Simulation summary

With SevenNet-l3i5+D3(BJ) (machine-learned potential), we obtain for In6Te4SeS in Cm a G_Hill of 11.15 GPa, a polycrystalline Young's modulus (Hill) of 29.11 GPa, a maximum zone-centre vibrational frequency of the computational cell of 221.9 cm^-1, an energy of mixing ΔE_mix (reference states: In6Se5S and In6Te5S, both in space group Cm) of 4.997 meV/atom and a Poisson's ratio (Hill) of 0.305. With MACE-MPA-0+D3(BJ) (machine-learned potential), we obtain for W2MoS3Se3 in Cm, no. 8 a G_Hill of 42.15 GPa, a polycrystalline Young's modulus (Hill) of 104.2 GPa and a Poisson's ratio (Hill) of 0.236. Calculations on indium aluminum gallium arsenide (In9AlGa2As12) in Cm, no. 8 with MACE-MPA-0 (machine-learned potential) yield a G_Hill of 22.06 GPa, a polycrystalline Young's modulus (Hill) of 58.18 GPa, a maximum zone-centre vibrational frequency of the computational cell of 320.0 cm^-1 and an energy of mixing ΔE_mix (reference states: In3AlAs4 and In3GaAs4, both in space group R3m) of -0.463 meV/atom. Calculations on Bi4AsSe4Br in C2/m, no. 12 with PET-OMat-S+D3(BJ) (machine-learned potential) yield a G_Hill of 17.19 GPa, a polycrystalline Young's modulus (Hill) of 44.24 GPa and a maximum zone-centre vibrational frequency of the computational cell of 179.9 cm^-1. Calculations on CdInGaSe4 in I-4 with PET-OMAD-S (machine-learned potential) yield a G_Hill of 17.69 GPa, a polycrystalline Young's modulus (Hill) of 44.89 GPa, a C11 of 46.33 GPa, a C12 of 26.08 GPa, a C13 of 25.05 GPa and a C33 of 46.09 GPa. Calculations on Pb2SSe in C2/m, no. 12 with LDA yield a G_Hill of 32.78 GPa, a polycrystalline Young's modulus (Hill) of 83.63 GPa, a Poisson's ratio (Hill) of 0.276, a longitudinal wave velocity of the polycrystalline aggregate of 3.564 km/s, a shear sound speed (polycrystalline) of 1.983 km/s and a Debye characteristic temperature from elastic data of 221.4 K. Calculations on Ge5C3 in P-43m with PW91 yield a G_Hill of 91.41 GPa, a polycrystalline Young's modulus (Hill) of 212.8 GPa, a maximum zone-centre vibrational frequency of the computational cell of 587.1 cm^-1, a Poisson's ratio (Hill) of 0.164, an empirical Vickers hardness estimate of 13.80 GPa and a longitudinal wave velocity of the polycrystalline aggregate of 6.440 km/s. With SevenNet-0 (machine-learned potential), we obtain for Sn2GeSiO8 in C2, no. 5 a G_Hill of 15.12 GPa, a polycrystalline Young's modulus (Hill) of 30.65 GPa and a maximum zone-centre vibrational frequency of the computational cell of 963.4 cm^-1. Calculations on aluminum nitride (AlN) in P-6m2, no. 187 with rVV10 yield a G_Hill of 48.69 GPa, a polycrystalline Young's modulus (Hill) of 123.9 GPa, a C11 of 408.6 GPa, a C12 of 228.2 GPa, a C13 of 20.18 GPa and a C33 of 27.94 GPa. In experiments on AlN (P63mc), the shear modulus is 131 GPa and the Young's modulus is 310 GPa (ceramic, 99.8% pure). Calculations on A15 Mo3Al with EAM (force field) yield a G_Hill of 100.5 GPa, a polycrystalline Young's modulus (Hill) of 260.2 GPa, a C11 of 380.7 GPa, a C12 of 126.6 GPa, a C44 of 85.83 GPa and a Poisson's ratio (Hill) of 0.295. With PBEsol, we obtain for hafnium zirconium tin oxide (Hf2ZrSnO8) in P1, no. 1 a G_Hill of 87.24 GPa, a polycrystalline Young's modulus (Hill) of 230.1 GPa, a maximum zone-centre vibrational frequency of the computational cell of 757.3 cm^-1, a Poisson's ratio (Hill) of 0.319, a longitudinal wave velocity of the polycrystalline aggregate of 6.284 km/s and a shear sound speed (polycrystalline) of 3.242 km/s. With MACE-MPA-0 (machine-learned potential), we obtain for lead niobium oxide (PbNbO3) in Pm-3m, no. 221 a G_Hill of 46.57 GPa, a polycrystalline Young's modulus (Hill) of 128.4 GPa, a C11 of 269.2 GPa, a C12 of 129.0 GPa, a C44 of 35.23 GPa and a Poisson's ratio (Hill) of 0.378.